Calculated properties

DD-RSH-CAM gives Cd on Si's site in beta-Si3N4 (space group P63/m) (remark: this charge state isn't settled) a minimum Cd–N interatomic distance in charge state +1 of 2.03 Å, a Cd off-site displacement, q = +1 of 0.10 Å, a minimum Cd–N interatomic distance in charge state 0 of 2.03 Å and a Cd off-site displacement, q = 0 of 0.13 Å.